| Formula | System | Method | Remark | Intrinsic-atomic-orbital (IAO) charge of O (ground state) [e] |
|---|---|---|---|---|
| SiO2 on Si(001) under 1.5% biaxial tension | O atom (bonded to 2 Si at 1.63 to 1.64 Å with an angle of 133°; 2.5 Å from the defect's centre; 2.8 Å into the amorphous SiO2 from the interface) at an O vacancy (charge 0; 2.6 Å into the amorphous SiO2 from the interface) in a stack | HSE06 | one small model of the interface | -0.92 |
| film of HfO2 on SiO2-covered Si(001) | O atom (bonded to 2 Si at 1.64 Å with an angle of 164°; 2.4 Å into the amorphous SiO2 from the Si/SiO2 interface at the channel's upper face) in a stack | HSE06 | one small model of the interface | -0.91 |
| HfO2 (monoclinic, (001) orientation) on SiO2 (amorphous) | O atom (bonded to 2 Si at 1.63 to 1.64 Å with an angle of 134°; 5.4 Å from the defect's centre; 3.6 Å into the amorphous SiO2 from the interface) at an O vacancy (charge 0; 0.5 Å into the monoclinic HfO2 from the interface) in a stack | HSE06 | one small model of the interface | -0.91 |